First-principles data

crystal & symmetry & system & theory & remark & result \\
\hline
bare Ru(0001) & - & reaction Ru(EtCp)(dmpd) → C14H19Ru* + H* (by C-H scission; Ru(EtCp)(dmpd) = (2,4-dimethylpentadienyl)(ethylcyclopentadienyl)ruthenium) at a full inhibitor layer of acetic acid (bound by AcOH → C2H3O2* + ½ H2; 7.6 per nm²), less one molecule per cell,, 1.57 nm² cell & optB88-vdW//r2SCAN+rVV10 & not checked against measurements; a product has no bond to the surface, and might desorb & reaction energy (from the separated reactants to the adsorbed products) 0.46 eV \\
the reaction Ir(CH3C(O)CC(CH3)O)(acac)2* → Ir(acac)2* + CH3C(O)CC(CH3)O* on Ir(111) & - & acac: acetylacetonate & harmonic transition-state theory on RPBE//rev-vdW-DF2 & - & log10 of the forward rate constant in s⁻¹ (200 °C) 8.2; log10 of the forward rate constant in s⁻¹ (300 °C) 9.1; log10 of the forward rate constant in s⁻¹ (400 °C) 9.8; log10 of the backward rate constant in s⁻¹ (300 °C, per site at unit coverages) -0.6 \\
diamond-cubic Ge & Fd-3m & C on Ge's site next to interstitial H, in its lowest form at each charge & r2SCAN meta-GGA & - & lowest principal value of the elastic dipole (positive if it expands the crystal) (charge -1, Fermi level at the valence band top) -11.6 eV; middle principal value of the elastic dipole (positive if it expands the crystal) (charge -1, Fermi level at the valence band top) -11.6 eV; highest principal value of the elastic dipole (positive if it expands the crystal) (charge -1, Fermi level at the valence band top) 3.4 eV \\
4H-SiC & P63mc & F on C's site next to a vacancy of Si, on the hexagonal site of Si and the quasi-cubic site of C, net spin 2 μB at charge +1 and 1 μB at charge 0, in a metastable form at charge 0 & DD-r2SCAN & - & mass-weighted displacement ΔQ between the charge states (+1/0) 0.86 amu^½ Å; largest displacement of an atom between the charge states (+1/0) 0.07 Å \\
InGaZnO$_{4}$ (amorphous) & - & O atom (neighbours Ga at 1.82 Å (which has 4 O), Zn at 1.90 Å (4 O), Zn at 2.05 Å (4 O); 2.6 Å from the defect) at interstitial H (charge -1; as H on metal; nearest metals In at 1.8 Å, In at 1.9 Å, Ga at 3.1 Å, Ga at 3.2 Å and Zn at 3.4 Å) & r2SCAN meta-GGA & not checked against measurements; a learned potential made the glass; usually not the lowest form at this charge; includes a lasting rearrangement of the glass; without the cell's charged background, about 0.2 eV higher per unit of positive charge; with the core hole its sign may differ & initial-state O 1s binding-energy shift (relative to its element's mean in the defect-free film) -0.27 eV; initial-state O 1s binding-energy shift (relative to the same atom without the defect) -0.36 eV \\
gas-phase dissociative electron attachment e⁻ + BCl2(dmae) → BCl(dmae)⁻ (as loosely held pieces) + Cl & - & dmae: 2-dimethylaminoethoxo & PBE0-D3(BJ)//ωB97X-D3(BJ) & not checked against measurements & thermochemical threshold energy at 0 K 4.51 eV \\
NiSi (MnP-type), (110) twin boundary, S on Ni site & - & most stable site, one solute atom per 0.68 nm² & r2SCAN meta-GGA & - & shortest S-Ni distance from the solute 2.25 Å; shortest S-Si distance from the solute 2.25 Å; Bader charge of the S solute -1.41 e; Voronoi volume of the S solute 13.1 Å³ \\
bare C54-phase TiSi$_{2}$(001) & - & butylphosphonic acid adsorbed, 1.57 nm² cell & r2SCAN+rVV10 & the slab has a lower form & change in the cell's dipole moment on adsorption (positive if its positive end points outward) 0.48 e Å; change in work function on adsorption -0.57 eV; zero-point correction to the adsorption energy 0.03 eV; harmonic entropy of adsorption (250 °C, 1 bar) -233 J/(mol K) \\